Calculated properties

Task: estimate the DFT (LDA) result for monoclinic Bi4Se4I3Cl in Cm, no. 8.
Answer: volume 32 Å³ per atom

Q: What does DFT (r2SCAN) give for 1T-MnSe2 in P-3m1 (+0.75% biaxial strain in the (0001) plane)?
A: The density of states within about 0.2 eV of the Fermi level is 0.282 states/eV per atom, the mean Fermi velocity is 4.597 10⁵ m/s, the spin polarisation near the Fermi level is 79.00 % and the largest spin moment on one atom is 3.459 μB.
In experiments on unstrained MnSe2 (pyrite, Pa-3), the ordered moment is 5 μB (for Mn).

Task: estimate the SevenNet-0+D3(BJ) (machine-learned potential) result for rhombohedral HgIn4As4S in R3m, no. 160.
Answer: elastic constant C44 14.77 GPa, Poisson's ratio (Hill average) 0.352, longitudinal speed of sound in a polycrystal 3.521 km/s, transverse speed of sound in a polycrystal 1.682 km/s and elastic Debye temperature 185.5 K

Task: estimate the MVS result for rhombohedral Sr2FeAuO6 in R-3, no. 148 (remark: not the ground state).
Answer: net moment 0.4 μB per atom

Task: estimate the hybrid DFT (HSE06) result for monoclinic Cs5F4I in C2/m, no. 12.
Answer: energy of formation -2.5 eV per atom

Q: What does DFT (PBEsol) give for orthorhombic Sc3SiTe2 in Immm, no. 71?
A: The elastic Debye temperature is 341.9 K.

Task: estimate the DFT (PBEsol) result for hexagonal cadmium(II) selenide (+2% biaxial strain in (10-10), no Poisson relaxation).
Answer: energy relative to the unstrained cell 7.293 meV/atom and mean in-plane stress, positive in tension 2.119 GPa

Q: What does r2SCAN+D3(BJ)-ATM give for monoclinic Cu2Sc2SeSTe2 in C2, no. 5?
A: The energy of formation is -1.1 eV per atom.

Task: estimate the DFT (PBEsol) result for Cd4Hg3S6Se in R3m.
Answer: energy of formation -0.4 eV per atom

Q: What does MACE-MPA-0 (machine-learned potential) give for Al5PBi2Sb2 in R3m (remark: without LO-TO splitting)?
A: The top optical phonon is 383 cm⁻¹.

Q: What does DFT (PBEsol) give for cubic SrCaSi in F-43m, no. 216?
A: The mean electron mass is 0.46 electron masses.

Task: estimate the DFT (PBEsol) result for trigonal RbLiSnCl6 in P312, no. 149.
Answer: lowest optical phonon at the zone centre (negative if imaginary) 45.58 cm⁻¹, mean electronic relative permittivity 2.723, long-wavelength refractive index (mean over directions) 1.650 and birefringence (extraordinary less ordinary index) -0.090

Task: estimate the DFT (r2SCAN) result for trigonal CsScGeBr6 in P312, no. 149 (under +1.5% shear between [11-20] and [0001]).
Answer: mean distance to the nearest neighbour 2.782 Å, shortest distance from Br to its first shell of neighbours 2.660 Å and longest distance from Br to its first shell of neighbours 2.799 Å

Task: estimate the rigid-ion Morse (force field) result for orthorhombic dibarium germanate in Ama2, no. 40.
Answer: volume 19 Å³ per atom

Task: estimate the DFT (PBEsol) result for beta-zirconium(IV) molybdate.
Answer: lowest optical phonon at the zone centre (negative if imaginary) 63.79 cm⁻¹, mean electronic relative permittivity 4.961 and long-wavelength refractive index (mean over directions) 2.227

Task: estimate the HISS+SOC result for trigonal SnGeSi in P3m1, no. 156.
Answer: computed band gap 0.2 eV

Q: What does DFT (PBEsol) give for SrCO3 in R3m (+1.5% uniaxial strain along [0001], other dimensions held)?
A: The energy relative to the unstrained cell is 0.296 meV/atom and the uniaxial stress, positive in tension is 0.785 GPa.

Task: estimate the HISS result for tetragonal Mo4CoP in I422, no. 97 (at the lattice parameters of Ta4CoP).
Answer: density of states within about 0.2 eV of the Fermi level 0.691 states/eV per atom

Task: estimate the BEEF-vdW result for tetragonal RbAuS2 in P4/mbm, no. 127.
Answer: computed band gap 1.2 eV

Q: What does r2SCAN+D3(BJ)-ATM give for Sr3AlO4F in I4/mcm?
A: The energy of formation is -3.4 eV per atom.

Task: estimate the r2SCAN+rVV10 result for monoclinic WPt2Se4Te2 in C2/m, no. 12 (remark: without LO-TO splitting).
Answer: top optical phonon 208 cm⁻¹

Task: estimate the MACE-MPA-0 (machine-learned potential) result for hexagonal Ca3NBi in P6_3/mmc, no. 194.
Answer: energy of formation -1.0 eV per atom

Q: What does DFT (PBEsol) give for orthorhombic NaO2Cl in Cmcm, no. 63?
A: The mean electronic relative permittivity is 2.744 and the long-wavelength refractive index (mean over directions) is 1.656.

Task: estimate the DFT (PBEsol) result for monoclinic SrTiNb2O8 in C2/m, no. 12 (at the lattice parameters of SrGeNb2O8) (remark: without LO-TO splitting).
Answer: top optical phonon 904 cm⁻¹

Task: estimate the GAM result for monoclinic ZnCd2HgSe4 in Cm, no. 8.
Answer: elastic Debye temperature 178.0 K

Task: estimate the DFT (r2SCAN) result for orthorhombic Zr3NiO in Cmcm, no. 63 (under biaxial strain of +1.5% in the (010) plane).
Answer: density of states within about 0.2 eV of the Fermi level 0.660 states/eV per atom, energy relative to the unstrained cell 6.551 meV/atom and mean in-plane stress, positive in tension 4.239 GPa

Task: estimate the DFT (PBEsol) result for orthorhombic Ti5Ga in Cmmm, no. 65 (+3% [001] uniaxial strain).
Answer: volume 16 Å³ per atom

Task: estimate the PET-OMAD-S (machine-learned potential) result for cubic MgZnSi in F-43m, no. 216.
Answer: volume 18 Å³ per atom

Task: estimate the DFT (PBEsol) result for triclinic MgGa2Se3Te in P1, no. 1 (-0.75% [010] uniaxial strain).
Answer: volume 27 Å³ per atom

Q: What does DFT (r2SCAN) give for orthorhombic Na2PtSe2 in Cmc2_1, no. 36 (-1.2% [010] uniaxial strain)?
A: The volume is 22 Å³ per atom.

Q: What does AM05 give for monoclinic K2ScBiTe4 in P2/m, no. 10?
A: The volume is 34 Å³ per atom.

Q: What does AK13 give for YInSe2 in R-3m?
A: The hole mass (harmonic mean over directions) is 0.248 m_e.